DFT results

Sn (tin) (I41/amd), white-tin-type structure, in tension along [110], other stresses relaxed by DFT (r2SCAN) -> strain energy at 1% tensile strain 0.7 meV atom⁻¹, strain energy at 2.5% tensile strain 3.9 meV atom⁻¹, strain energy at 5% tensile strain 14.7 meV atom⁻¹, strain energy at 7.5% tensile strain 30.7 meV atom⁻¹, strain energy at 10% tensile strain 50.2 meV atom⁻¹, strain energy at 12.5% tensile strain 71.5 meV atom⁻¹
TiSi2 (titanium disilicide) (Cmcm), C49 structure, axes a < c < b, in tension along [001], other stresses relaxed by DFT (r2SCAN) (remark: past the first instability in r2SCAN) -> strain energy at 15% tensile strain 208.0 meV atom⁻¹, strain energy at 17.5% tensile strain 264.0 meV atom⁻¹, strain energy at 20% tensile strain 322.0 meV atom⁻¹, strain energy at 22.5% tensile strain 380.2 meV atom⁻¹
NbN (Fm-3m), in tension along [210], other stresses relaxed by DFT (r2SCAN) (remark: in r2SCAN the structure is unstable, or nearly so, even before it's strained) -> strain energy at 6.9% tensile strain 40.1 meV atom⁻¹, strain energy at 7.5% tensile strain 45.1 meV atom⁻¹
W (tungsten) (Im-3m), ordered substitutional alloy with Mn occupying 1/16 of the W sites, neutral W15Mn cell of symmetry Pm-3m, in tension along [100], other stresses relaxed by DFT (r2SCAN) -> strain energy at 15% tensile strain 275.9 meV atom⁻¹, strain energy at 17.5% tensile strain 340.7 meV atom⁻¹, strain energy at 20% tensile strain 400.3 meV atom⁻¹
Be (beryllium) (P63/mmc), in tension along [2-1-10], other stresses relaxed by DFT (r2SCAN) -> strain energy at 13.8% tensile strain 96.0 meV atom⁻¹, strain energy at 14.4% tensile strain 102.3 meV atom⁻¹
SiO2 (P41212), α-cristobalite structure, in tension along [100], other stresses relaxed by DFT (r2SCAN) -> strain energy at 8.8% tensile strain 19.0 meV atom⁻¹, strain energy at 9.1% tensile strain 20.6 meV atom⁻¹, strain energy at 9.4% tensile strain 22.5 meV atom⁻¹, strain energy at 10% tensile strain 26.6 meV atom⁻¹, strain energy at 12.5% tensile strain 48.3 meV atom⁻¹, strain energy at 15% tensile strain 78.4 meV atom⁻¹
CuPd (Pm-3m), in tension along [100], other stresses relaxed by DFT (r2SCAN) (remark: past the first instability in r2SCAN) -> strain energy at 3.1% tensile strain 1.9 meV atom⁻¹, strain energy at 3.8% tensile strain 2.6 meV atom⁻¹, strain energy at 4.4% tensile strain 3.4 meV atom⁻¹, strain energy at 5% tensile strain 4.2 meV atom⁻¹, strain energy at 5.6% tensile strain 5.1 meV atom⁻¹, strain energy at 6.2% tensile strain 5.9 meV atom⁻¹
NiGe (Pnma), MnP-type structure, axes b < a < c, in shear on (101) along [010], other stresses relaxed by DFT (r2SCAN) (remark: the structure may change to another form before the highest stress) -> energy increase ΔE relative to the unsheared crystal at 11.4% shear strain 42.8 meV atom⁻¹, energy increase ΔE relative to the unsheared crystal at 12.2% shear strain 47.4 meV atom⁻¹, energy increase ΔE relative to the unsheared crystal at 14% shear strain 57.1 meV atom⁻¹, energy increase ΔE relative to the unsheared crystal at 17.5% shear strain 78.7 meV atom⁻¹, energy increase ΔE relative to the unsheared crystal at 19.9% shear strain 95.1 meV atom⁻¹, energy increase ΔE relative to the unsheared crystal at 20.6% shear strain 99.7 meV atom⁻¹